Calculated properties

Ni15Fe2Y2 (R-3m) / r2SCAN meta-GGA / imaginary part of the interband dielectric function averaged over 800–2500 nm 50.1 / mean absorption cross section per unit volume of a small sphere in water at wavelengths from 700 to 1350 nm 4.4 μm² per μm³ / mean absorption cross section per unit volume of a small sphere in water at wavelengths from 400 to 700 nm 13.6 μm² per μm³
Y4InTe3 (Cmmm) / r2SCAN+rVV10 / imaginary part of the interband dielectric function averaged over 800–2500 nm 14.8 / mean absorption cross section per unit volume of a small sphere in water at wavelengths from 700 to 1350 nm 10.0 μm² per μm³ / mean absorption cross section per unit volume of a small sphere in water at wavelengths from 400 to 700 nm 20.3 μm² per μm³